How well do first-principles methods describe CaB4O7 (P21/c)?

Formation energy: calculated: PET-OMATPES (a learned potential that was trained on r2SCAN), at its own relaxed structure and not DFT's -2.786 eV/atom; vdW-DF-cx -2.697 eV/atom; optB86b-vdW -2.745 eV/atom; PBE0 -2.724 eV/atom; DFT-PBEsol -2.687 eV/atom; DFT-PBE -2.606 eV/atom; B3LYP -2.849 eV/atom; DFT (LDA) -2.94 eV/atom; HSE06+D3 -2.756 eV/atom; DFT-r2SCAN -2.802 eV/atom; RPBE -2.465 eV/atom; DFT-HSE06 -2.724 eV/atom; MACE-MPA-0 (a learned potential that was trained on PBE), at its own relaxed structure and not DFT's -2.575 eV/atom; SCAN -2.83 eV/atom | experiment: -798.8 kcal/mol, or -2.887 eV/atom (formation enthalpy, single crystal, 298 K); -3488 kJ/mol, or -3.013 eV/atom (formation enthalpy, 298 K); -3340.9 kJ/mol, or -2.8855 eV/atom (formation enthalpy, 298 K)